Computed values

PET-OMAD-S (machine-learned potential) run on AuPb3 (space group I-42m), (100) face, 9.0 Å thick finished: γ_surf = 0.5 J m⁻²